Simulation summary

| Compound | Symmetry | Theory | Theoretical widest gap near the Fermi level [eV] | Theoretical gap between filled and empty levels [eV] |
|---|---|---|---|---|
| tetragonal KTlSe2 | I4/mcm | r2SCAN+rVV10 | 1.306 | 1.306 |